First-principles data

With PBEsol+SOC, we obtain for Co substituting for In in CuAu-ordered CuInS2 (P-4m2) (1 in 8) (remark: doubtful: the moment doesn't fit the electron count, so bands are partly filled on this k-mesh) a net spin moment of the cell of 2.876 μB, a largest spin moment on one atom of 2.070 μB and a largest orbital moment on one atom, in size of 0.148 μB.